Simulation summary

Q: What does DFT-r2SCAN give for Mg4Cd2Pb3 (space group Immm)?
A: The ρ is 6.38 g cm⁻³, the decomposition energy ΔEd (compound minus competing phases) is 52 meV per atom, the cohesive energy is 2.00 eV/atom and the density of states at the Fermi level is 0.19 per eV per atom.

Q: What does r2SCAN+U give for InWO4 (space group Cmmm)?
A: The K0 is 214 GPa.

Q: What does DFT-r2SCAN give for KCN (space group P4mm)?
A: The average volume per atom is 20 A^3/atom.

Task: estimate the r2SCAN+U+rVV10 result for Cu2CoSbO5 (space group P-1).
Answer: calculated direct band gap 0.27 eV

Task: estimate the r2SCAN+rVV10 result for Ag3ZrNbS5 (space group P3) (spin-unpolarized).
Answer: average volume per atom 21 A^3/atom

Q: What does DFT-r2SCAN give for Zr6SnSi2 (space group P-6)?
A: The ρ is 6.39 g cm⁻³, the decomposition energy ΔEd (compound minus competing phases) is 31 meV per atom, the cohesive energy is 5.91 eV/atom and the density of states at the Fermi level is 0.41 per eV per atom.

Q: What does DFT-r2SCAN give for Fe3Ga2 (10-11) (space group R-3m)?
A: The work function Φ is 4.4 eV.

Task: estimate the DFT-r2SCAN result for PdGaAl (space group F-43m).
Answer: formation energy -0.5 eV/atom

Q: What does DFT-r2SCAN give for Na2BaMgI6 (space group Pc)?
A: The ρ is 4.28 g cm⁻³, the decomposition energy ΔEd (compound minus competing phases) is 29 meV per atom and the cohesive energy is 2.90 eV/atom.

Q: What does DFT-HSE06 give for Rb2CoO3 (space group Cmce)?
A: The formation energy is -1.3 eV/atom.

Task: estimate the DFT-r2SCAN result for Ta4Mo2Fe7 (space group R-3m).
Answer: average volume per atom 14 A^3/atom

Task: estimate the DFT-r2SCAN result for the (113) surface of Zr2IrPd5 (space group P4/mmm).
Answer: surface formation energy 2.1 J m⁻²

Q: What does DFT-r2SCAN give for Sr2YSnN3 (space group C2/m)?
A: The magnetization M is 0.0 μB/atom.

Q: What does r2SCAN+rVV10 give for Ag2Ge2RuS5 (space group P1)?
A: The ρ is 5.20 g cm⁻³, the decomposition energy ΔEd (compound minus competing phases) is 85 meV per atom, the cohesive energy is 3.97 eV/atom and the density of states at the Fermi level is 0.15 per eV per atom.

Q: What does r2SCAN+U+rVV10 give for MnSeO4 (space group Cmcm)?
A: The formation energy is -1.3 eV/atom.

Task: estimate the DFT-r2SCAN result for LiLa3TiO7 (10-2) (space group P21).
Answer: surface formation energy 1.0 J m⁻²